According to HSE06 ΔSCF on r²SCAN+rVV10 geometries, a surface Mg atom (bonded to 5 O, and to N of the adsorbate; 0.2 Å above the adsorbate-free surface's top heavy atom; one of 3 alike) beside intact adsorbed Hf(NMe2)4 on clean MgO(100) surface (areal coverage of 0.71 per square nanometer) (remark: its lab check passed, but had no case like this) has a core-level Mg 2p3/2 binding-energy shift (relative to the substrate's own line) of 0.42 eV.